GeNiPd (#129) / BEEF-vdW / mean density of states in a window of roughly ±0.2 eV centred on EF: 0.193 states/eV per atom
AsPtSr (#187) / PBEsol+SOC / mean density of states in a window of roughly ±0.2 eV centred on EF: 0.524 states/eV per atom / average vF: 5.526 10⁵ m/s
AlLaPt2Ti (#119) / r2SCAN-L / mean density of states in a window of roughly ±0.2 eV centred on EF: 1.046 states/eV per atom
GeSc3Te2 (#71) / SCAN / mean density of states in a window of roughly ±0.2 eV centred on EF: 0.397 states/eV per atom
InIrMn2 (#216) / AM05 (remark: not the ground state) / mean density of states in a window of roughly ±0.2 eV centred on EF: 1.009 states/eV per atom / average vF: 2.178 10⁵ m/s / degree of spin polarisation around EF: -53.36 % / highest spin moment of any atom: 3.471 Bohr magnetons
EuPdGe3 (I4mm) / r2SCAN meta-GGA (remark: doubtful) / mean density of states in a window of roughly ±0.2 eV centred on EF: 0.499 states/eV per atom / degree of spin polarisation around EF: 28.86 %
A15 iron / AM05 / mean density of states in a window of roughly ±0.2 eV centred on EF: 1.161 states/eV per atom / degree of spin polarisation around EF: -20.27 % / highest spin moment of any atom: 2.419 Bohr magnetons; vs measured: Fe (γ, Fm-3m): ordered moment = 0.7 μB (for Fe, neutron diffraction)
InS2Tl (#140) / DFT-LDA / mean density of states in a window of roughly ±0.2 eV centred on EF: 0.227 states/eV per atom
MgRh2NiC (P4/mmm), -0.8% biaxial strain in the (110) plane / DFT (PBEsol) / mean density of states in a window of roughly ±0.2 eV centred on EF: 0.271 states/eV per atom / strain energy Es: 1.788 meV atom⁻¹ / half-trace of the in-plane stress tensor (compression negative): -2.990 GPa
AgCuHf4 (#123) / TPSS / mean density of states in a window of roughly ±0.2 eV centred on EF: 0.521 states/eV per atom
MoIr2Ga (P4/mmm) / HSE06 hybrid DFT / mean density of states in a window of roughly ±0.2 eV centred on EF: 0.255 states/eV per atom / average vF: 8.114 10⁵ m/s
ordered Hf0.5Zr0.5N (#123) / rSCAN / mean density of states in a window of roughly ±0.2 eV centred on EF: 0.303 states/eV per atom / average vF: 10.26 10⁵ m/s / energy difference ΔE with respect to the P63/mmc phase: 68.77 meV atom⁻¹